Simulation summary

Within TM, tetragonal InZn2AgS4 in I-42m is found to have a calculated direct gap Eg,dir of 1.208 eV.

Within DSH, tetragonal ZrMgBaSe4 in P4/nbm (biaxial ε∥ = +0.8%, (001) plane) is found to have a calculated direct gap Eg,dir of 4.156 eV.

Ga3AlP2As2 in P3m1 (+2.4% uniaxial strain along [1-100], other dimensions held) was studied in DFT-HSE06, where its calculated direct gap Eg,dir equals 1.607 eV.

Within GW (G₀W₀@r2SCAN), rhombohedral Al7P2As3Sb2 in R3m is found to have a calculated direct gap Eg,dir of 1.657 eV.

Within HLE17, rhombohedral sodium gallate (NaGaO2) in R3m is found to have a calculated direct gap Eg,dir of 4.244 eV.

Within DFT (LDA), monoclinic InSbV2O8 in P2 is found to have a calculated direct gap Eg,dir of 2.611 eV.

Within PBE0, cubic RuYKH6 in F-43m is found to have a calculated direct gap Eg,dir of 4.531 eV, a G_VRH of 32.94 GPa, a VRH Young's modulus of 84.31 GPa, a c11 of 124.2 GPa, a c12 of 33.63 GPa and a c44 of 26.57 GPa.

tetragonal BeCN2 in I-4m2 (uniaxially strained by -1% along [001]) was studied in DFT-PBEsol, where its calculated direct gap Eg,dir equals 4.087 eV.